Simulation summary

RPBE//r2SCAN+rVV10 gives the etch step (*O)SiF3 + H2O(g) → *OH + SiF3(OH)(g) (H2O breaking the last Si-O back bond; once the site has reacted with 2 HF) on α-quartz SiO2(10-10) surface with 7.6 vicinal Si-OH groups per nm² (1.31 nm² cell) (remark: r2SCAN+rVV10 missed its lab check on barriers) an activation barrier (from the adsorbed state) of 1.44 eV, a transition-state energy (relative to the separated reactants) of 1.12 eV and a reverse barrier (from the adsorbed products) of 1.68 eV. r2SCAN+rVV10 gives the reaction O-H* + WF6 → O-WF5* + HF (first ligand exchange) on amorphous Al2O3 with 7.2 OH per nm² (1.11 nm² cell) (remark: this method missed its lab check on barriers; one patch of a glass that a learned potential made; other bonds change too) an activation barrier (from the adsorbed state) of 0.38 eV, a transition-state energy (relative to the separated reactants) of -1.04 eV, a reverse barrier (from the adsorbed products) of 0.42 eV and an overall barrier (largest rise from any state to a later one, desorption included) of 0.64 eV. r2SCAN+rVV10 predicts that the reaction AsH2C(CH3)3(g) → AsHC(CH3)3* + H* (dissociative adsorption) at the two atoms of one dimer (bare As and bare As) on bare c(4×4)β-reconstructed GaAs(001) surface (the dimer is the middle one of its block, 1.28 nm² cell) (remark: this method missed its lab check on barriers) has an activation barrier (from the adsorbed state) of 1.68 eV, a transition-state energy (relative to the separated reactants) of 1.19 eV and an overall barrier (largest rise from any state to a later one) of 1.68 eV. r2SCAN+rVV10 gives the reaction AlCl3(g) → AlCl2* + Cl* (dissociative adsorption; the two halves go to the two atoms of one dimer) at whichever two nearby dimer atoms give the lowest path (bare Ge and bare Ge) on bare Ge(001)-2×1 surface (2.56 nm² cell) (remark: this method missed its lab check on barriers; the saddle may be that of another motion) an activation barrier (from the adsorbed state) of 0.56 eV, a transition-state energy (relative to the separated reactants) of -1.23 eV, a reverse barrier of 0.03 eV and an overall barrier (largest rise from any state to a later one) of 0.56 eV. HSE06-D3(BJ)//r2SCAN+rVV10 with a ωB97M-V cluster correction gives the reaction N-InMe2* + N2H4 → N-InMe(NHNH2)* + CH4 (co-reactant's ligand exchange; following N-H* + InMe3 → N-InMe2* + CH4; the grafted In is bonded to one N and two NH2 of the surface) on β-Si3N4(0001) surface with 6.0 NH2/nm² and 6.0 NH/nm² (1.50 nm² cell) (remark: r2SCAN+rVV10 missed its lab check on barriers; other bonds change too) an activation barrier (from the adsorbed state) of 1.58 eV. RPBE//r2SCAN+rVV10 gives the etch step (*Si)(*SiH)SiBr2 + HBr(g) → (*SiH)SiBr3 + *SiH (HBr breaking the Si-Si back bond; once the site has reacted with 1 HBr) on H-terminated Si(110) (one H per surface Si atom) (1.25 nm² cell) (remark: r2SCAN+rVV10 missed its lab check on barriers; a lower path may exist) an activation barrier (from the adsorbed state) of 1.75 eV, a transition-state energy (relative to the separated reactants) of 1.78 eV and a reverse barrier of 3.78 eV. RPBE//r2SCAN+rVV10 predicts that the reaction CH3* + H* → CH4(g) (recombinative desorption) at two bonded surface atoms (Al-CH3 and As-H) on GaAs (110) surface, otherwise clean (1.35 nm² cell) (remark: r2SCAN+rVV10 missed its lab check on barriers; a higher saddle may lie on the way) has an activation barrier of 1.37 eV and a reverse barrier (from the adsorbed products) of 1.61 eV. PBE0-D3(BJ) on r2SCAN+rVV10 geometries predicts that the reaction Si-O + HCl → Si-Cl + H-O of one molecule with one Si-O bond in non-crystalline SiOₓ of composition x = 1.5 (Si44O66 cell) (at the bond with the lowest transition state found) (remark: barely checked against measurements; the glass is a bond-switching model; probably about 0.2 eV too low, to judge by coupled cluster on molecules) has an activation barrier (from the molecule's lowest state beside the bond) of 0.62 eV. HSE06-D3(BJ)//r2SCAN+rVV10 gives the ligand transfer F* + GeCl4 → Cl* + GeFCl3, which hands Cl to the added Al atom (originally bonded to 5 F) on α-AlF3(01-12) with one extra AlF3 formula unit (1.92 nm² cell) (remark: r2SCAN+rVV10 missed its lab check on barriers; a higher saddle may lie on the way; a lower path may exist; the barrier may be largely the molecule's release from another site) an activation barrier (from the adsorbed state) of 1.33 eV, a transition-state energy (relative to the separated reactants) of 0.67 eV and a reverse barrier (from the adsorbed products) of 0.42 eV. HSE06-D3(BJ)//r2SCAN+rVV10 gives the reaction Br* + H* → HBr(g) (recombinative desorption) at two neighbouring rebonded atoms at a step's foot (Ge-Br and Ge-H) on otherwise H-passivated Si(001)-2×1 surface with rebonded SB steps (4.73 nm² cell) (remark: r2SCAN+rVV10 missed its lab check on barriers; a state with two lone dangling bonds may have a lower, spin-polarized form; no saddle was found) an activation barrier of 2.62 eV. PBE0-D3(BJ) on r2SCAN+rVV10 geometries predicts that the reaction B-N + HCl → B-Cl + H-N of one molecule with one B-N bond in sp²-hybridized amorphous BN (at the bond with the lowest transition state found) (remark: barely checked against measurements; the glass is a bond-switching model; probably about 0.2 eV too low, to judge by coupled cluster on molecules; the molecule may have easier ways to react) has an activation barrier (from the molecule's lowest state beside the bond) of 0.05 eV. RPBE//r2SCAN+rVV10 predicts that the reaction Ga(C2H5)3(g) → Ga(C2H5)2* + C2H5* (dissociative adsorption; Ga(C2H5)2 goes to the As atom and C2H5 to the Al atom) at two bonded surface atoms (bare Al and bare As) on clean (110) surface of AlAs (1.36 nm² cell) (remark: r2SCAN+rVV10 missed its lab check on barriers; a lower path may exist) has an activation barrier (from the adsorbed state) of -0.07 eV, a transition-state energy (relative to the separated reactants) of -0.02 eV, a reverse barrier of 0.31 eV and an overall barrier (largest rise from any state to a later one) of 0.04 eV.